Calculated properties

r2SCAN run on a-In–Ga–Zn–O with cation ratio In:Ga:Zn = 1:1:4, O atom (bonded to 4 Zn; 3.93 Å from the defect) at an O vacancy holding one H (charge +1; as H on metal; the missing O was bonded to 1 In and 2 Zn; nearest metals Zn at 1.7 Å, Zn at 1.7 Å, Zn at 2.8 Å, In at 3.0 Å and In at 3.3 Å) (remark: not checked against measurements; a learned potential made the glass; includes a lasting rearrangement of the glass; without the cell's charged background, about 0.2 eV higher per unit of positive charge; with the core hole its sign may differ) finished: initial-state O 1s binding energy relative to the average for oxygen in the defect-free film = -0.13 eV, O 1s binding energy shift in the initial-state approximation, relative to the same atom without the defect = -0.31 eV
r2SCAN+rVV10 run on hydroxylated α-Al2O3(0001) termination with 15.3 μ-OH/nm², C atom (in a molecule with no bond to the surface; bonded to 3 H and C; one of 2 alike) of intact adsorbed SiMe3(NEt2), θ = 0.73 nm⁻² finished: C–H bond length = 1.09 Å, d(C–C) = 1.53 Å, height along the surface normal, measured from the adsorbate-free slab's topmost heavy atom = 4.2 Å
B3LYP-D4/C-PCM with no outer waters run on aqueous [Cu(C4H4O5)(H2O)3]⁻, roughly seesaw, singlet, ligand bound by 1 carboxyl O, protonated at alcohol O; ligand, in any protonation state: L-malate finished: r(O–H) for the most positive H = 0.972 Å, zero-point energy (ZPE) = 416.4 kJ mol⁻¹, Cu coordination number = 4
r2SCAN on HSE06 geometries run on ordered Hf0.5Zr0.5O2 in No. 7, (Ta(Hf)–Sr(Hf)) defect complex, polar orthorhombic phase, Hf and Zr in alternate (001) planes, charge 0, spin 1/2, about C1 symmetry, nucleus: Zr with 7 O at 2.01 to 2.33 Å, 2.1 Å from the atom with the most spin (remark: this charge is never the stable one; the isotropic part lacks core polarization; in a test radical the isotropic part was over 25% off the all-electron value) finished: axial hyperfine parameter b of ⁹¹Zr (defined by A∥ = a + 2b) = 0.77 MHz
PBEsol run on Mo(110) with no preadsorbed species, band of the umbrella of CH3 bonded to O (one mode per cell) at the reacting site before the step OMe* → H2C=O* + H* (earlier: OMe is adsorbed alone), 1.1 nm² supercell (remark: such values missed their lab check in r2SCAN+rVV10) finished: vibrational frequency in the harmonic approximation = 1378 1/cm
r2SCAN+rVV10 run on H-covered 4H-SiC(0001) with one adatom bound to each topmost Si, etch step (*C)3Si• + FNO(g) → (*C)3SiF + NO(g) (the dangling bond taking F from FNO), 0.98 nm² supercell (remark: this method missed its lab check on barriers; no saddle was found; on the hexagonally stacked one of this polytype's two terraces; semilocal DFT tends to lower or remove radicals' barriers) finished: ΔE‡ relative to the initial state of the path = 0.00 eV, effective activation energy Ea,eff (largest rise from any state to any subsequent state, desorption included) = 0.10 eV
r2SCAN run on amorphous ternary oxide containing indium and gallium in a mole ratio of 1 to 2, O atom (bonded to 1 In and 2 Ga; 2.67 Å from the defect) at an O vacancy holding two H (charge +2; as one H on metal and a hydroxyl; the missing O was bonded to 2 In and 1 Ga; nearest metals Ga at 1.9 Å, In at 2.3 Å, In at 2.4 Å, In at 3.4 Å and Ga at 3.5 Å) (remark: such values missed their lab check; a learned potential made the glass; includes a lasting rearrangement of the glass) finished: ¹⁷O NMR quadrupolar coupling parameter C_Q = 5.63 MHz, asymmetry parameter η of the electric field gradient tensor = 0.41
optB88-vdW//rev-vdW-DF2 run on RhCl adsorbed on Si-terminated RhSi(011) (MnP type, axes b < a < c) carrying 15.2 preadsorbed Si per nm², 1.58 nm² surface supercell (remark: the same calculation in rev-vdW-DF2 missed its lab check on clean surfaces; the surface itself rearranges) finished: formation energy referenced to solid Rh and gas-phase HCl and H2 = -1.80 eV
PBEsol on r2SCAN geometries run on an extra Co atom in amorphous TeO2, mean over cells' lowest sites (remark: not checked against measurements; a learned potential made the glass; charge or spin leaves the guest in some cells) finished: transition level ε(-/0) measured from the VBM = 2.38 eV
PBEsol on r2SCAN geometries run on amorphous HfO2 with 6.7 OH per nm², then modified (added HF: 1.7 per nm²), recoil ejection of HfF(OH) from the surface, COM kick to HfF(OH) along the outward normal, 4 Hf-O bonds to slab, group's Hf at depth 2.06 Å from topmost atom, A_cell = 1.19 nm², T = 0 K (remark: not checked against measurements; a learned potential made the glass) finished: unrelaxed binding energy of HfF(OH) (cost of removal as a neutral unit, all atoms fixed) = 15.64 eV
r2SCAN+rVV10 run on alpha-cristobalite SiO2 (101) surface carrying 4.9 × 10¹⁴ single silanols/cm², loss peak (mostly the symmetric C-H stretch of CH3 bonded to N) in the infrared difference spectrum (after less before, reacting groups only, field normal to the surface, 20 cm-1 line width) of the step O-Mo(NMe2)3* → O-MoH(NMe2)2* + MeN=CH2 (earlier: Mo(NMe2)4 binds at O-H and loses NMe2 as HNMe2), 1.6 nm² supercell (remark: not checked against measurements; the product may have lower forms) finished: IR intensity loss per cell (equivalent single line of the same peak height) = 240 km/mol
transition-state theory on r2SCAN+rVV10 run on single Rh atom adsorbed at a close-packed step of Pt(100) (remark: this method missed its lab check on barriers; functionals disagree on its spin) finished: adatom jump rate per path on the terrace at 25 °C = 4.3e-07 s⁻¹, adatom jump rate per path on the terrace at 100 °C = 0.0027 s⁻¹, adatom jump rate per path on the terrace at 250 °C = 56 s⁻¹, adatom jump rate per path on the terrace at 400 °C = 14000 s⁻¹
r2SCAN run on ScAl in Pm-3m, K on Sc's site finished: q_Bader(K) = 0.52 e, local magnetic moment on K = 0 Bohr magnetons, defect relaxation volume = 15.0 Å³, closest K-Al contact = 3.08 Å, closest K-Sc contact = 3.32 Å
PBE0-D3(BJ)//ωB97X-D3(BJ) run on the gas-phase ion-pair formation e⁻ + Se(NEtMe)2 → Se(NEtMe)⁻ + NEtMe⁺ (rearranged) + e⁻ (remark: not checked against measurements) finished: 0 K thermochemical limit for the reaction = 5.58 eV
r2SCAN run on amorphous In-Zn oxide (In:Zn = 1:2), O atom (bonded to 1 In and 3 Zn; 3.03 Å from the defect) at an O vacancy (charge +2; the missing O was bonded to 2 In and 2 Zn; nearest metals In at 2.4 Å, In at 2.4 Å, Zn at 2.5 Å, Zn at 2.5 Å and Zn at 2.8 Å) (remark: such values missed their lab check; a learned potential made the glass; includes a lasting rearrangement of the glass) finished: ¹⁷O NMR quadrupolar coupling parameter C_Q = 1.34 MHz, asymmetry parameter η of the electric field gradient tensor = 0.42
r2SCAN on r2SCAN+rVV10 geometries run on (111)-oriented bixbyite In2O3 with a bare surface, F atom (bonded to 2 In of the surface) of reacted XeF2 (split into FXe (on O) and F (on In)), θ = 0.56 nm⁻² (remark: other products may be lower) finished: ground-state Bader charge of F = -0.79 e, Q_Bader of F (final state, incl. core-hole charge) = -0.04 e, ΔN_Bader of the adsorbate (core-hole state minus ground state, overestimates charge transfer) = 0.19